Calculated properties

hydroxyl-covered (0001) face of alpha-Al2O3 bearing 15.3 bridged OH groups per square nanometre, surface O atom (bonded to 2 Al, and to Zr of the adsorbate; accepting an H bond from O; level with the adsorbate-free surface's top heavy atom) beside the adsorbed product of the step O-H* + ZrCl4 → O-ZrCl3* + HCl, surface coverage 0.73 nm⁻² by r2SCAN ΔSCF on r2SCAN+rVV10 geometries (remark: its lab check passed, but had no case like this; the product may have lower forms) => core-level O 1s binding energy (from the vacuum level of the adsorbate-free surface, calibrated to one measured line) 534.13 eV, core-level O 1s binding-energy shift (relative to the substrate's own line) -0.11 eV, initial-state part of the O 1s shift (relative to the substrate's own line) 0.22 eV, final-state (screening) part of the O 1s shift (relative to the substrate's own line) -0.33 eV